Y2PtAu (space group P21/m) | r²SCAN | wavelength (dip in reflectance): 390 nm | reflectance (dip in reflectance): 37 %
K4Er(P3O9)2Cl·3H2O (space group P63/m) | r²SCAN | volume: 13.1 Å³ per atom
C3H3O2Br (space group Cmc21) | r2SCAN+rVV10 shifted to the HSE06 gap | refractive index at long wavelengths: 1.83 | electronic permittivity: 3.35 | refractive index at 589 nm: 1.89 | birefringence at long wavelengths: 0.532 | birefringence at 589 nm: 0.631 | Abbe number: 16
CsPm(SeO4)2 (space group P-3) | r²SCAN | mean Bader charge (Cs): 0.92 e | mean Bader charge (Pm): 2.37 e | mean Bader charge (Se): 3.02 e | mean Bader charge (O): -1.17 e
ScNi9Ge2 (space group P4/mmm) | r²SCAN | plasma frequency: 2.61 eV | rms Fermi velocity: 2.26 ×10⁵ m/s | resistivity times mean free path: 19.3 ×10⁻¹⁶ Ω m² | lowest plasma frequency: 2.41 eV | highest plasma frequency: 2.71 eV | resistivity times mean free path along best axis: 17.5 ×10⁻¹⁶ Ω m²
Mn3(PO4)2 (space group P21/c) | r2SCAN+U | gap slope with pressure: -5.7 meV/GPa | computed gap slope with log volume: 0.48 eV | log moment slope with log volume: 0.06 | hydrostatic bulk modulus: 83.5 GPa
Bi2FeTiO6 (space group P1) | r2SCAN+U | electrons per atom (filled shells, Bi 6s): 1.8 | band centre from the valence band top (filled shells, Bi 6s): -9.58 eV | electrons per atom (filled shells, Bi 6p): 1.3 | band centre from the valence band top (filled shells, Bi 6p): -5.05 eV | electrons per atom (filled shells, Fe 3d): 6.2 | band centre from the valence band top (filled shells, Fe 3d): -3.44 eV
Hf2InC (space group R3m) | r²SCAN | interband ε2 (3 eV): 14 | interband ε2 (5 eV): 9.2
Sr12Mn6O23 (space group P-1) | r2SCAN+U | elastic constant (C24): 6.7 GPa | elastic constant (C25): -0.9 GPa | elastic constant (C26): 1.7 GPa | elastic constant (C34): -0.5 GPa | elastic constant (C35): -2.0 GPa | elastic constant (C36): 0.3 GPa
Na3Pm3HfS8 (space group R-3m) | r2SCAN+rVV10 | hole mass (in the ab plane): 1.3 m_e | hole mass (along c): 1.2 m_e
GdWO4Br (space group P-1) | r2SCAN shifted to the HSE06 gap | onset of direct absorption at 1 per μm: 4.13 eV | computed onset above band gap: 0.46 eV | onset of direct absorption at 10 per μm: 5.14 eV | direct absorption at 589 nm: 0.00 per μm | efficiency of an ideal solar cell 0.5 μm thick by direct absorption: 0.0 %
Pu(TeO3)2 (space group P21/c) | r2SCAN+U | site moments (Pu): 3.56 μB